BaV3O8 [P21/m] | r²SCAN+U | G: 32.8 GPa | Young's modulus: 86 GPa
Fe3Zn5 [Cmmm] | DFT-r2SCAN | volume: 12.8 Å3/atom
CuMg2InSe4 [I-42m] | r²SCAN+rVV10 | heat of formation: -0.97 eV/atom
In2SnTe [I-42d] | DFT-HSE06 | theoretical direct gap E_g^dir: 0.34 eV
Sr2MgH6 [P-3m1] | DFT-r2SCAN | mass of H2 liberated in step 1 per unit mass of starting material: 0.98 %
Na2MgBr4 [Cmmm] | DFT-r2SCAN | G: 11 GPa | Young's modulus: 27 GPa
C49 TiSi2 [Cmcm], (101) surface | DFT-r2SCAN | surface energy γ: 1.72 J m⁻²
barium thiosilicate (Ba2SiS4) [Pnma], (001) facet | DFT-r2SCAN | ionisation energy: 4.73 eV
AgCd2AlS4 [I-42m] | r²SCAN+rVV10 | heat of formation: -0.84 eV/atom
ZnAl2S4 [Fd-3m] | DFT-r2SCAN | B_0: 95 GPa
HfMnGe [P-62m], transition: Curie | DFT-r2SCAN | energy of the spin-disordered state relative to the magnetically ordered state: 200 meV per spin | proportion of spin magnitude preserved under magnetic disorder: 97 % | pressure change on spin disordering: -0.5 GPa
(110)-oriented CaLaAlO4 surface [I4mm] | DFT-r2SCAN | ionisation energy: 5.72 eV
Na2MgCl4 [Pbam] | DFT-r2SCAN | G: 15 GPa | Young's modulus: 38 GPa
Mn2Co4GaGe [R-3m] | r²SCAN+DMFT at 600 K with a fixed double counting, paramagnetic | E_g (DMFT, paramagnetic): 0.0 eV | largest instantaneous local magnetic moment along one axis from DMFT: 3.53 μ_B | largest long-time local moment (z component, paramagnetic DMFT): 3.33 μ_B
(100)-oriented YSb3S6 surface [P21/m] | r²SCAN+rVV10 (remark: perhaps lowered by a distortion) | surface energy γ: 0.30 J m⁻²
D023 hafnium trialuminide | derived from ABINIT (r²SCAN) and from the RPA on formation and cohesion (on r²SCAN's orbitals) | absolute difference between the RPA and DFT formation energies: 0.04 eV/atom